DFT results

compound; symmetry; case; functional; remark; result
(100) RuCuAl4 surface; I422; 5.9 Å thick film; GGA-PBEsol; -; workfunction 4.27 eV
Hf3Ge2; P4/mbm; Al_Ge center, 1 out of 12; GGA-PBE; -; electronic DOS in a window of about ±0.4 eV centered on the Fermi energy 0.650 states/eV per atom
(11-20) Ga2AlP2As surface; P3m1; 5.9 Å thick film; rSCAN; -; ionization potential (IP) 5.68 eV
(001) CrF2 surface; P21/c; 9.4 Å thick film; r²SCAN; doubtful: it includes the strain energy of another functional's geometry; γ_surf 1.06 J/m^2
Cd4TeSe3; P-43m; -; bond-order (force field); -; "Hill-averaged shear modulus GH 16.28 GPa; Young's modulus (Voigt–Reuss–Hill average) 43.22 GPa; formation energy referenced to the F-43m phases of CdTe and CdSe 4.681 meV atom⁻¹; ν_VRH 0.328; isotropic aggregate VP 3.305 km s⁻¹; transverse acoustic velocity vT in polycrystalline form 1.674 km s⁻¹"
Ba2IrO4; -; (001)-cut slab, roughly 13 angstroms thick, using the ordered phase's crystallographic axes, outermost barium atoms replaced by lead; GGA-PBEsol; -; calculated VBM–CBM gap 0.00 eV
Pb5S4Se; C2/m; neutral S interstitial, 30-atom cell; optB86b-vdW; -; "calculated widest DOS gap near the Fermi level EF 0.431 eV; calculated electronic gap between occupied and empty levels 0.431 eV"
(100) Nb2W3Mo2 surface; C2/m; 9.9 Å thick film; GGA-PBEsol; doubtful: it includes the strain energy of another functional's geometry; γ_surf 3.38 J/m^2